Simulation summary

Formula, Symmetry, Functional, Hole mass (harmonic mean over directions) [m_e]
Mg8S5Se2Te, P3m1, WC, 0.453